Simulation summary

At the LAK on r2SCAN geometries level, a Zn atom (neighbours O at 1.87, 1.96 and 2.06 Å; H at 1.65 Å; nearest metal Ga at 2.76 Å; 1.65 Å from the defect) at an O vacancy holding one H (charge +1; as H on metal; the missing O was bonded to 2 In and 2 Zn; nearest metals Zn at 1.7 Å, In at 2.3 Å, Zn at 2.4 Å, In at 2.8 Å and Zn at 4.3 Å) in amorphous InGaZnO4 with a low mass density of 5.24 g cm⁻³ (remark: such values missed their lab check; a learned potential made the glass; includes a lasting rearrangement of the glass) shows a ⁶⁷Zn quadrupole coupling C_Q (eQV_zz/h) of 18.9 MHz and an EFG tensor asymmetry of 0.81. According to RPBE, the migration of a substitutional Zn impurity atom into a neighboring V_Ir in Ir (space group Fm-3m, no. 225) (2.72 Å jump with fractional vector 0, 0.5, 0.5) (remark: not checked against measurements) has a forward hop barrier of 0.49 eV.